Simulation summary

Within revTPSS, a substitutional Cd impurity at the Cr site (Cd$_\text{Cr}$) in Cr$_2$MgO$_4$ (I4$_1$/amd) (1 in every 8 substituted) (remark: doubtful: the moment doesn't fit the electron count, so bands are partly filled on this k-mesh) is found to have a net spin moment of the cell of 2.508 μB and a largest spin moment on one atom of 2.712 μB.
Within rVV10, a neutral H interstitial defect (H$_\text{i}$) in O$_6$Pb$_3$Ru (Cmc2$_1$) (supercell size: 40 atoms) is found to have a net spin moment of the cell of 7 μB and a largest spin moment on one atom of 0.825 μB.
Within DFT-r2SCAN, a substitutional Mg impurity at the In site (Mg$_\text{In}$) in Al$_4$AsInSb$_4$ (R3m) (1 in every 4 substituted) (remark: doubtful: the moment doesn't fit the electron count, so bands are partly filled on this k-mesh) is found to have a net spin moment of the cell of 0.556 μB and a largest spin moment on one atom of 0.072 μB.
Within DFT-PBEsol, a substitutional P impurity at the S site (P$_\text{S}$) in GdS$_2$Tl (R$\bar{3}$m) (7.14% P substitution) (remark: doubtful) is found to have a net spin moment of the cell of 48.52 μB and a largest spin moment on one atom of 6.920 μB.
Within DFT-PBEsol, a substitutional Bi impurity at the Sn site (Bi$_\text{Sn}$) in kesterite Cu$_2$S$_4$SnZn (1 in every 5 substituted) (remark: doubtful) is found to have a net spin moment of the cell of 0.444 μB and a largest spin moment on one atom of 0.032 μB.
A substitutional Ta impurity at the vanadium site (Ta$_\text{V}$) (site 2 of 2) in Ir$_5$MnV$_4$ (P4/mmm) (12.5% Ta substitution) was studied in GAM (remark: doubtful), where its net spin moment of the cell equals 8.914 μB and its largest spin moment on one atom equals 3.869 μB.
Within r2SCAN+D3(BJ), neutral As on the Al site (As$_\text{Al}$) (site 1 of 5) in Al$_5$As$_5$GaSb (P3m1) (supercell size: 48 atoms) is found to have a net spin moment of the cell of 0.000 μB and a largest spin moment on one atom of 0.000 μB.
A neutral missing H atom (V$_\text{H}$) (site 1 of 5) in KMgH$_9$C$_2$O$_{10}$ (P$\bar{1}$) (supercell size: 46 atoms) was studied in r2SCAN+D3(BJ)-ATM, where its net spin moment of the cell equals 1 μB and its largest spin moment on one atom equals 0.282 μB.
Ge substituting for Ga (site 1 of 2) in CdGa2Se2Te2 (P1) (1 in 10) was studied in DFT-r2SCAN, where its net spin moment of the cell equals 1 μB and its largest spin moment on one atom equals 0.138 μB.
Within DFT-HSE06, a substitutional Ag impurity at the Cd site (Ag$_\text{Cd}$) (next to 1 S and 3 Se) in Cd$_5$HgS$_2$Se$_4$ (P3) (1 in every 15 substituted) (remark: doubtful) is found to have a net spin moment of the cell of 1 μB.
Within DFT-r2SCAN, a substitutional Fe impurity at the Se site (Fe$_\text{Se}$) (site 1 of 2) in β-O$_2$Se (25% Fe substitution) is found to have a net spin moment of the cell of 4 μB and a largest spin moment on one atom of 2.970 μB.
A substitutional vanadium impurity at the S site in tavorite FFeLiO$_4$S (1 in every 4 substituted) was studied in DFT-r2SCAN (remark: doubtful), where its net spin moment of the cell equals 0.073 μB and its largest spin moment on one atom equals 3.701 μB.
A substitutional Au impurity at the Zr site (Au$_\text{Zr}$) in monoclinic O$_2$Zr (1 in every 8 substituted) was studied in DFT-PBEsol, where its net spin moment of the cell equals 1 μB and its largest spin moment on one atom equals 0.331 μB.
Within DFT-r2SCAN, a neutral missing O atom (Va$_\text{O}$) (site 4 of 5) in Ca$_2$MnO$_7$V (Cm) (supercell size: 33 atoms) is found to have a net spin moment of the cell of 8 μB and a largest spin moment on one atom of 2.363 μB.
Within DFT-r2SCAN, a substitutional As impurity at the S site (As$_\text{S}$) (site 2 of 4) in In$_5$RbS$_8$ (C2/m) (12.5% As substitution) (remark: doubtful: the moment doesn't fit the electron count, so bands are partly filled on this k-mesh) is found to have a net spin moment of the cell of 0.714 μB and a largest spin moment on one atom of 0.303 μB.
Within DFT (LDA), Sb substituting for W in WMo3Se8 (P-6m2) (1 in 4) (remark: doubtful) is found to have a net spin moment of the cell of 0.000 μB and a largest spin moment on one atom of 0.000 μB.